orthorhombic CrCoSi (chromium cobalt silicide) [Pnma, #62] was studied in DFT-r2SCAN, where its elastic shear modulus equals 125 GPa and its Young's modulus equals 301 GPa.
La3B2N5 [P21/c] was studied in DFT-r2SCAN, where its E_f equals -1.58 eV/atom.
tetragonal HfTa2N (hafnium tantalum nitride) [P4/nmm, #129] was studied in DFT-r2SCAN, where its net spin moment equals 0.00 μ_B/atom.
The (111) face of orthorhombic YCoGa3Ge (yttrium cobalt gallium germanide) [Cmcm, #63] (nonmagnetic calculation) was studied in DFT-r2SCAN, where its E_vac − E_F equals 3.86 eV.
orthorhombic SrMg2O3 (strontium magnesium oxide) [Cmc2_1, #36] was studied in DFT-HSE06, where its calculated E_g (direct) equals 5.06 eV and its crystallographic density D_x equals 3.57 g/cc.
parkerite-type Rh3Bi2S2 was studied in r2SCAN, from the optical spectrum, where its plasma frequency ω_p of the free electrons equals 2.47 eV.
monoclinic Ti2V3C5 (titanium vanadium carbide) [C2/m, #12] was studied in DFT-r2SCAN, where its elastic shear modulus equals 214 GPa and its Young's modulus equals 518 GPa.
monoclinic Cs2RbErO3 (cesium rubidium erbium oxide) [C2/m, #12] was studied in PBEsol, with HSE06's band energies, where its acoustic phonon contribution to electron resistivity (to the nearest 5%) equals 0.00 %, its electron momentum scattering time equals 7 fs, its electron mobility along the highest-mobility axis (full matrix elements) equals 28 cm²/Vs, its magnitude of the Seebeck coefficient at an electron concentration of 10¹⁸ cm⁻³ in that model equals 370 uV/K, its m*_DOS (electrons, HSE06 bands) equals 0.45 m_e and its weighted electron mobility μ(m*_DOS/m_e)^(3/2) equals 8 cm²/Vs.